{"compound": "reactant complex of the gas-phase reaction Ru(C2H5)Cp(CO)2 + Si(OH)(OSiH3)3 → Ru(C2H5)(OH)(CO)2 + Si(OSiH3)3(cyclo[CHCHCHCHCH])", "system": "singlet; second reactant: a molecular model of a lone silanol; surface modeled: silica", "method": "PW6B95-D3(BJ)//ωB97X-D3(BJ)", "remark": "not checked against measurements", "enthalpy at 298 K relative to the separated reactants [kJ/mol]": -36.8}
{"compound": "precursor complex in the gas-phase ligand metathesis of HfHI3 with AlH3 giving HfH2I2 and AlH2I", "system": "S = 0", "method": "PBE0-D3(BJ)//ωB97X-D3(BJ)", "remark": "not checked against measurements", "enthalpy at 298 K relative to the separated reactants [kJ/mol]": -178.0}
{"compound": "the reactant complex of the gas-phase protolysis Sc(NH2)2Cl + NH3 → Sc(NH2)3 + HCl", "system": "singlet", "method": "ωB97M-V//ωB97X-D3(BJ)", "remark": "not checked against measurements", "enthalpy at 298 K relative to the separated reactants [kJ/mol]": -115.7}
{"compound": "post-reaction complex of the ligand exchange TaH(CH3)2Cl2 + BH3 → TaH2(CH3)Cl2 + BH2CH3 in the gas phase", "system": "S = 0", "method": "r2SCAN-D4//ωB97X-D3(BJ)", "remark": "not checked against measurements", "enthalpy at 298 K relative to the separated reactants [kJ/mol]": -173.0}
{"compound": "the reactant complex of the gas-phase protolysis Al(N(CH3)2)3 + CH3SH → Al(N(CH3)2)2(CH3S) + HN(CH3)2", "system": "singlet", "method": "PW6B95-D3(BJ)//ωB97X-D3(BJ)", "remark": "not checked against measurements", "enthalpy at 298 K relative to the separated reactants [kJ/mol]": -45.6}
{"compound": "the product complex of the gas-phase protolysis TiH2I2 + H2 → TiH3I + HI", "system": "singlet", "method": "r2SCAN-D4//ωB97X-D3(BJ)", "remark": "not checked against measurements", "enthalpy at 298 K relative to the separated reactants [kJ/mol]": 156.4}
{"compound": "reactant complex of the gas-phase protolysis ScCp3 + CH3OH → Sc(CH3O)Cp2 + CpH", "system": "S = 0", "method": "r2SCAN-D4//ωB97X-D3(BJ)", "remark": "not checked against measurements", "enthalpy at 298 K relative to the separated reactants [kJ/mol]": -63.2}
{"compound": "reactant complex of the gas-phase reaction MoO2(acac)2 + SiH3NHSiH3 → MoO(N(SiH3)2)(acac)2(OH)", "system": "singlet; second reactant: a molecular model of an imide bridge; surface modeled: silicon nitride; acac: acetylacetonate", "method": "PW6B95-D3(BJ)//ωB97X-D3(BJ)", "remark": "not checked against measurements", "enthalpy at 298 K relative to the separated reactants [kJ/mol]": -36.5}
{"compound": "reactant complex of the gas-phase abstraction Cu(dmap)2 + CH3 → Cu(CH3N(CH3)CH2C(CH3)O)(dmap) + CH4", "system": "singlet; dmap: 1-dimethylamino-2-propoxide", "method": "PBE0-D3(BJ)//ωB97X-D3(BJ)", "remark": "not checked against measurements", "enthalpy at 298 K relative to the separated reactants [kJ/mol]": -45.0}